Computed values

## Zr3Ta3Ga4 (space group Amm2), +0.8% biaxial strain in the (001) plane
GGA-PBE results
DOS within ~0.2 eV of E_F: 0.750 states/eV per atom
strain energy E_s: 1.907 meV per atom
average in-plane stress (tensile positive): 2.142 GPa